Computed values

PBEsol + non-self-consistent spin-orbit coupling on rescaled r2SCAN geometries predicts that a free-standing 0.67 nm thick (110) film of W (Im-3m) (3 atomic layers, with 7 Cl atoms/nm² adsorbed in an ordered layer on the top face, 300 K, current along [1-1-1]) (remark: not checked against measurements; the adsorbed atoms are so close that they probably repel and overlap) has a ballistic conductance per unit width at E − EF = -0.2 eV of 8.35 G₀/nm, a ballistic conductance per unit width at E − EF = -0.1 eV of 8.11 G₀/nm, a ballistic conductance per unit width at E − EF = +0.1 eV of 8.18 G₀/nm and a ballistic conductance per unit width at E − EF = +0.2 eV of 8.38 G₀/nm. RPBE//rev-vdW-DF2 predicts that the dissociation of adsorbed Si2H6 into adsorbed SiH3SiH2 and H on F-precovered Mo(110) (10.7 F atoms per nm²) (1.12 nm² cell) (remark: not checked against measurements; the layer rearranges into a higher form than its reference, and a lower one may exist; an adsorbed state may be short-lived; it may split as it lands; the layer has a lower arrangement that the search missed) has an energy change of the surface reaction, each species adsorbed on its own of -2.17 eV. rev-vdW-DF2 on r2SCAN+rVV10 geometries gives one nickel atom on a suspended hexagonal BN single layer with a four-atom nanopore centred on a missing B site, its three neighbours also missing (remark: the same calculation in r2SCAN+rVV10 missed its lab check) a depth of the deepest binding site below the free-atom energy (positive if bound) of 3.98 eV and a ΔE_min (ref. adatom on pristine sheet) of -2.87 eV. harmonic transition-state theory on r2SCAN+rVV10//rev-vdW-DF2 gives the step Rh(c-CCHCHCHCH)(CO)2(ad) → Rh(CO)2(ad) + c-CCHCHCHCH(ad) at the Al/Rh-terminated (110) face of RhAl (remark: the same calculation in rev-vdW-DF2 missed its lab check on barriers; the barrier may be too low, as DFT didn't follow the whole path) a log10 kf(200 °C) in s⁻¹ of -1.4, a log10 kf(300 °C) in s⁻¹ of 1.3, a log10 kf(400 °C) in s⁻¹ of 3.2 and a log10 of the reverse reaction rate per site in s⁻¹ at unit coverages and 300 °C of 3.4. r2SCAN-D4/SMD//B3LYP-D4 gives Si–O bond cleavage in Si(OH)3-OGe(OH)3 (a cluster model of SiGe oxide) by HF and H3O⁺ in aqueous solution (3 further explicit waters, etchant at 1 mol/L, its parts already together, associative path) (remark: this method missed its lab check; the change with temperature is unreliable) a log10 of the pseudo-first-order Eyring rate constant per bond in s⁻¹ at 80 °C and 1 mol/L preassociated etchant of 3.5. ωB97M-V/C-PCM//B3LYP-D4 gives the aqueous cleavage of the Si-O bond of Si(OH)F2-OSiH3 (a cluster model of SiO2) by HO2⁻ (keeping its O-O bond) (3 further explicit waters, etchant at 1 mol/L, associative path) (remark: this method missed its lab check) a free energy of adduct intermediate IM3 with respect to the isolated reactants at 25 °C of 6.3 kJ mol⁻¹, a fourth transition-state free energy with respect to infinitely separated reactants (silicon–oxygen bond cleavage, 25 °C) of 6.0 kJ mol⁻¹ and a free energy of the product complex with respect to the isolated reactants at 25 °C of -34.3 kJ mol⁻¹. r2SCAN+rVV10 gives a free-standing (211) film of 3 cation layers cut from antipolar orthorhombic (Pbca) ZrO2 (indexed on a 10.1 × 5.3 × 5.1 Å cell, bare) (remark: not checked against measurements; the k-mesh can miss a band edge) an ionisation energy I (mean of top and bottom faces) of 7.02 eV, an Eea averaged over the two sides of 3.08 eV and a calculated electronic band gap (counting any surface states) of 3.94 eV. LAK on r2SCAN geometries predicts that a Ga atom (bonded to 4 O; 3.46 Å from the defect) at an O vacancy holding one H (charge +1; as H on metal; the missing O was bonded to 3 In; nearest metals In at 2.0 Å, In at 2.0 Å, In at 2.2 Å, Ga at 3.5 Å and Zn at 3.7 Å) in amorphous indium gallium zinc oxide with an atomic ratio of In:Ga:Zn = 3:1:2 (remark: such values missed their lab check; a learned potential made the glass) has a nuclear quadrupole coupling constant C_Q of ⁷¹Ga of -12.5 MHz. LAK + Boltzmann transport with a constant relaxation time predicts that full-Heusler Ni2TiSn (r2SCAN structure) (remark: the same calculation in r2SCAN missed its lab check on Hall coefficients for a constant mean free path; the lattice has imaginary phonons at 295 K in one or more functionals) has a low-field Hall coefficient R0 at T = 295 K of 2.04 ×10⁻¹⁰ m³/C. ωB97M-V//ωB97X-D3(BJ) gives the electron-impact fragmentation of BH(PH3) gas into the cation B(PH3)⁺ and the atomic anion H⁻ (remark: not checked against measurements) a thermodynamic threshold (T = 0 K) of 9.82 eV. r2SCAN+rVV10 gives the etch step (*O)3SiH + HCl(g) → (*O)3SiCl + H2(g) (HCl replacing H) on α-cristobalite SiO2(101) surface with 4.9 single silanols/nm² (1.63 nm² cell) a final-state length of the newly formed Si–Cl bond of 2.05 angstrom. DFT-r2SCAN gives RuAl (Pm-3m) (in tension along [100], other stresses relaxed) a strain energy at 15% tensile strain of 169.6 meV/atom, a strain energy at 16.4% tensile strain of 197.3 meV/atom, a strain energy at 17.5% tensile strain of 219.0 meV/atom, a strain energy at 18.1% tensile strain of 230.8 meV/atom, a strain energy at 18.8% tensile strain of 242.4 meV/atom and a strain energy at 20% tensile strain of 264.1 meV/atom. ωB97M-V//ωB97X-D3(BJ) predicts that the gas-phase dissociation Au(CO)⁻ → Au⁻ + CO (remark: not checked against measurements) has a dissociation energy D_0 of 0.10 eV. transition-state theory on HSE06-D3(BJ)//r2SCAN+rVV10 predicts that the reaction GeH4(g) → GeH3* + H* (dissociative adsorption) at the two atoms of one dimer (bare Si and bare Si) on clean silicon (001) 2×1 surface with one arsenic atom in the nearest like top-layer site not bonded to the site (2.36 nm² cell) (remark: r2SCAN+rVV10 missed its lab check on barriers) has a base-10 logarithm of the per-site rate (s⁻¹, per free site) of barrier crossing from the gas at 1 Torr and 400 °C of 3.7, a base-10 logarithm of the per-site rate (s⁻¹, per free site) of barrier crossing from the gas at 1 Torr and 600 °C of 3.6, a base-10 logarithm of the per-site rate (s⁻¹, per free site) of barrier crossing from the gas at 1 Torr and 800 °C of 3.5, a base-10 logarithm of the per-site rate (s⁻¹, per free site) of barrier crossing from the gas at 1 Torr and 1000 °C of 3.5, a base-10 logarithm of the rate constant (s⁻¹) at 400 °C, with the adsorbed state as the initial state of 9.9 and a base-10 logarithm of the rate constant (s⁻¹) at 600 °C, with the adsorbed state as the initial state of 10.4. optB88-vdW//rev-vdW-DF2 predicts that the net deposition reaction WCl6 (g) + 5⁄3 Si3H8 (g) -> WSi2 (s) + 3 SiCl2 (g) + 20⁄3 H2 (g) (remark: this method missed its lab check, putting depositions too far uphill) has an E_elec(products) − E_elec(reactants) of -0.33 eV, a ΔrG at 200 °C, pi = 1 bar for every gas of -4.76 eV, a ΔrG at 300 °C, pi = 1 bar for every gas of -5.59 eV and a ΔrG at 400 °C, pi = 1 bar for every gas of -6.43 eV. DFT (LDA) predicts that layered hexagonal (held flat) AlN with Gd on 8.33% of the cation sites (stress-free, one quasi-random Al44Gd4N48 cell) (remark: not checked against measurements) has a total energy difference with respect to the wurtzite phase of 191.5 meV per formula unit. transition-state theory on r2SCAN+rVV10 gives the reaction RuCp2 → C10H9Ru* + H* (by C-H scission, on the surface's metal atoms; RuCp2 = bis(cyclopentadienyl)ruthenium) at a full inhibitor layer of bis(dimethylamino)dimethylsilane (bound by SiMe2(NMe2)2 → SiC4H12N* + C2H6N*; 1.1 per nm²) on clean TiN (100) facet (1.78 nm² cell, gas at 10 Pa) (remark: not checked against measurements; with estimated vibrations) a log10 of the reverse rate constant in s⁻¹ at 250 °C of 2.4 and a log10 of the reactive sticking coefficient at 250 °C of -14.4. RPBE ΔSCF on r2SCAN+rVV10 geometries gives an N atom (bonded to O and Co, and to Ni and Al of the surface) of intact adsorbed Co(CO)3(NO) on clean (110)-oriented NiAl surface (coverage 1.08 per nm²) (remark: not checked against measurements) a N 1s BE shift (adsorbate-free surface WF added, ref. N bound to O and Co in Co(CO)3(NO) gas) of -5.36 eV. a collision-limit estimate on CCSD(T)//PBE0-D3(BJ) gives the gas-phase reaction InHEt2 → InHEt + Et (remark: not checked against measurements) a maximum possible log10 k∞ at 200 °C, k∞ in s⁻¹ of -7.4, a maximum possible log10 k∞ at 300 °C, k∞ in s⁻¹ of -2.6 and a maximum possible log10 k∞ at 400 °C, k∞ in s⁻¹ of 0.7. DFT-r2SCAN gives a Ga atom (bonded to 4 O; 3.69 Å from the defect) at an O vacancy holding one H (charge +1; as H on metal; the missing O was bonded to 1 In, 1 Ga and 2 Zn; nearest metals Ga at 1.9 Å, Zn at 2.0 Å, In at 2.5 Å, Zn at 2.6 Å and Zn at 3.3 Å) in amorphous In-Ga-Zn oxide (In:Ga:Zn = 1:1:4) (remark: such values missed their lab check; a learned potential made the glass) a nuclear quadrupole coupling constant C_Q of ⁷¹Ga of 11.7 MHz and a ηQ of 0.45. RPBE predicts that Mo-Si divacancy in Mo3Si (Pm-3n) (remark: the same calculation in r2SCAN missed its lab check on diffusion in compounds) has an effective defect formation energy in the stoichiometric compound at 300 °C of 4.78 eV. transition-state theory on HSE06-D3(BJ)//r2SCAN+rVV10 with a CCSD(T) cluster correction gives the reaction SiH4(g) + Cl* → H* + SiH3Cl(g) (exchange with a surface group; the two bonds swap partners) at a surface Ge atom on Ge(111) surface with Cl termination (1.25 nm² cell) (remark: not checked against measurements) a base-10 logarithm of the per-site rate (s⁻¹, per free site) of barrier crossing from the gas at 1 Torr and 300 °C of -14.0, a base-10 logarithm of the per-site rate (s⁻¹, per free site) of barrier crossing from the gas at 1 Torr and 400 °C of -11.5 and a base-10 logarithm of the per-site rate (s⁻¹, per free site) of barrier crossing from the gas at 1 Torr and 500 °C of -9.6. r2SCAN with HSE06 band edges gives Cr(i) in InAl7N8 (Cm) (an ordered alloy) (remark: a lower state may be missing; a further charge may be stable) a most positive stable charge state of 3 e and a minimum stable charge state of 0.00 e. r2SCAN with half a core hole predicts that an O atom (neighbours In at 2.10 Å (which has 5 O), In at 2.15 Å (6 O), In at 2.26 Å (6 O)) in amorphous form of In2O3 (defect-free, quenched sample 2, 1 eV broadening, energy scale calibrated to ZnO's measured peak) (remark: such values missed their lab check; a learned potential made the glass) has an O K-edge XANES onset energy at σ = 0.25 Mb of 530.62 eV, a normalized first moment of the O K-edge XAS spectrum over 528–548 eV of 537.87 eV, a position of the 1st of 3 absorption peaks at the O K edge of 533.2 eV, an energy of the 2nd of 3 peaks in the O K-edge XANES of 537.6 eV and an energy of the 3rd of 3 absorption maxima at the oxygen K edge of 543.3 eV.